Q: What does HSE06 hybrid DFT give for Ga substituting for Sb in NbSiSb (space group P4/nmm) (1 in 8) (remark: doubtful: it includes the strain energy of another functional's geometry)?
A: The substitution energy E_sub is 0.21 eV.

Task: estimate the GGA-PBEsol result for Mg substituting for W (12-fold site) in W (space group Pm-3n) (1 in 32).
Answer: substitution energy E_sub 1.79 eV

Q: What does OFR2 give for Lu substituting for Mo (site 1 of 2) in MoN (space group P63/mmc) (1 in 16) (remark: doubtful: it includes the strain energy of another functional's geometry)?
A: The substitution energy E_sub is -2.00 eV.

Q: What does r2SCAN meta-GGA give for the point defect Si_Ge in monoclinic In2SnGeTe4 (space group P2/m) (1 out of 4)?
A: The substitution energy E_sub is 0.67 eV.

Task: estimate the GGA-PBEsol result for Sc substituting for Ti in TiTaWAl (space group F-43m) (1 in 8).
Answer: substitution energy E_sub 0.27 eV

Task: estimate the r2SCAN meta-GGA result for the point defect Cd_In in rhombohedral LaPtPdIn (space group R3m) (1 out of 8).
Answer: substitution energy E_sub 0.42 eV

Q: What does DFT-LDA give for the point defect Ba_W (5-fold site) in alpha-La2W2O9 (1 out of 4) (remark: doubtful: it includes the strain energy of another functional's geometry)?
A: The substitution energy E_sub is 9.18 eV.

Q: What does r2SCAN+rVV10 give for the point defect Sn_Si in tetragonal ZnIn6SiN8 (space group P-42m) (1 out of 4) (remark: doubtful: it includes the strain energy of another functional's geometry)?
A: The substitution energy E_sub is 2.87 eV.

Task: estimate the HSE06 hybrid DFT result for the point defect La_Y in monoclinic Y2Si2O7 (space group P21/m) (1 out of 8).
Answer: substitution energy E_sub 0.38 eV

Task: estimate the r2SCAN+rVV10 result for Cu substituting for Pt (site 2 of 4) in CaY3Pt8 (space group P3m1) (1 in 24).
Answer: substitution energy E_sub 0.69 eV

Task: estimate the GGA-PBEsol result for Pb substituting for Cu in stannite Cu2HgSiTe4 (space group I-42m) (1 in 10).
Answer: substitution energy E_sub 1.19 eV

Q: What does MS0 give for the point defect Ge_Ga in orthorhombic In2GaP3 (space group Pmn21) (1 out of 4) (remark: doubtful: it includes the strain energy of another functional's geometry)?
A: The substitution energy E_sub is 1.54 eV.

Task: estimate the DFT-LDA result for the point defect Zn_Ga (site 2 of 2) in orthorhombic InGaAl2Sb4 (space group Amm2) (1 out of 4) (remark: doubtful: it includes the strain energy of another functional's geometry).
Answer: substitution energy E_sub 0.49 eV

Q: What does MACE-MPA-0 (machine-learned potential) give for the point defect Nb_Ti in tetragonal MgTiPd (space group P4/nmm) (1 out of 8) (remark: doubtful: it relaxed to a cell whose proportions differ from the given one's by over 8%)?
A: The substitution energy E_sub is 0.50 eV.

Task: estimate the rev-vdW-DF2 result for the point defect Ag_In in cubic Ta3In (space group Pm-3n) (1 out of 8) (remark: doubtful: it includes the strain energy of another functional's geometry).
Answer: substitution energy E_sub 0.57 eV

Q: What does HSE06 hybrid DFT give for Mg substituting for Si in NiSi2 (space group Fm-3m) (1 in 32) (remark: doubtful)?
A: The substitution energy E_sub is -0.56 eV.

Q: What does DFT-LDA give for Bi substituting for Sn in La3Y2Sn3 (space group P63/mcm) (1 in 12) (remark: doubtful: it includes the strain energy of another functional's geometry)?
A: The substitution energy E_sub is -0.39 eV.

Task: estimate the r2SCAN+rVV10 result for As substituting for Al (3-fold site) in NiAl3 (space group Pnma) (1 in 24) (remark: doubtful: it includes the strain energy of another functional's geometry).
Answer: substitution energy E_sub 0.84 eV

Q: What does rVV10 give for the point defect Fe_Mo in hexagonal W2MoSe2Te4 (space group P-6m2) (1 out of 4)?
A: The substitution energy E_sub is 2.02 eV.

Task: estimate the HSE06 hybrid DFT result for the point defect Sb_Te in tetragonal HgZnTe2 (space group I-42d) (1 out of 16).
Answer: substitution energy E_sub 1.56 eV

Q: What does DFT-LDA give for the point defect Pb_Al (next to 2 Al and 6 Au) in monoclinic La2Au7Al3 (space group P2/m) (1 out of 6) (remark: doubtful: it includes the strain energy of another functional's geometry)?
A: The substitution energy E_sub is 1.05 eV.

Task: estimate the r2SCAN meta-GGA result for Sb substituting for Ge (next to 2 Ge and 2 Sn) in Sn5Ge5Si2 (space group Pm) (1 in 10) (remark: doubtful).
Answer: substitution energy E_sub 0.43 eV

Task: estimate the r2SCAN+rVV10 result for Ni substituting for Ge (site 1 of 2) in Pd2Ge (space group P31m) (1 in 9).
Answer: substitution energy E_sub 2.43 eV

Q: What does optB88-vdW give for the point defect In_Pd (site 3 of 3) in monoclinic Pd5Sn (space group C2/m) (1 out of 30) (remark: doubtful: it includes the strain energy of another functional's geometry)?
A: The substitution energy E_sub is -0.30 eV.

Task: estimate the HSE06 hybrid DFT result for the point defect Ga_Al in tetragonal Sr2AlO3H (space group I4mm) (1 out of 9) (remark: doubtful: it includes the strain energy of another functional's geometry).
Answer: substitution energy E_sub 2.93 eV

Q: What does HSE06 hybrid DFT give for the point defect Te_As in rhombohedral Fr3Cu3As2 (space group R-3m) (1 out of 8) (remark: doubtful)?
A: The substitution energy E_sub is 0.39 eV.

Q: What does HSE06 hybrid DFT give for the point defect Cd_Cu in tetragonal Cs5CuO2Te (space group P4/mmm) (1 out of 4) (remark: doubtful: it includes the strain energy of another functional's geometry)?
A: The substitution energy E_sub is 1.45 eV.

Task: estimate the PET-OMat-S (machine-learned potential) result for the point defect Mg_Ag in tetragonal Pd4AgZn5 (space group P4/mmm) (1 out of 4).
Answer: substitution energy E_sub -0.09 eV

Task: estimate the vdW-DF3-opt2 result for the point defect Cd_Ag in tetragonal AgGa2Se4 (space group P-42m) (1 out of 4) (remark: doubtful: it includes the strain energy of another functional's geometry).
Answer: substitution energy E_sub -1.15 eV

Q: What does GAM give for the point defect Na_Hg in stannite-type Cu2HgSnTe4 (1 out of 4) (remark: doubtful: it includes the strain energy of another functional's geometry)?
A: The substitution energy E_sub is -0.77 eV.

Task: estimate the r2SCAN meta-GGA result for the point defect Se_O (site 5 of 6) in triclinic Bi2Ti4O11 (space group P-1) (1 out of 22).
Answer: substitution energy E_sub 5.13 eV

Q: What does OFR2 give for the point defect Zn_In in orthorhombic BaCu3InS4 (space group Ama2) (1 out of 4) (remark: doubtful: it includes the strain energy of another functional's geometry)?
A: The substitution energy E_sub is 0.06 eV.